According to ωB97X-D3(BJ), the gas-phase protolysis TiCpCl3 + HBr → TiCpBrCl2 + HCl has a Ti–Br internuclear separation for the new bond in the first-listed product of 2.36 Å, a Mayer bond order (MBO) of the newly formed Ti–Br bond in the first product of 1.11, a first product's Hirshfeld charge on titanium of 0.33 e, a r(H–Cl) for the bond formed in the second product of 1.28 Å and a Mayer bond order between the newly bonded H and Cl atoms in the second product of 0.99.
At the ωB97X-D3(BJ) level, the pre-reaction complex of the gas-phase ligand exchange TiH2Br2 + BH3 → TiH3Br + BH2Br (calculated as a singlet) shows a Ti-Br internuclear distance for the bond broken in going from reactants to products of 2.32 Å, a MBO of the Ti–Br bond that breaks in the reaction of 1.19, a B-H internuclear distance for the bond broken in going from reactants to products of 1.28 Å, a MBO of the B–H bond that breaks in the reaction of 0.62, a distance between the Ti and H atoms that become bonded in the reaction of 1.88 Å and a Mayer bond order of the new Ti–H bond made by the reaction of 0.34.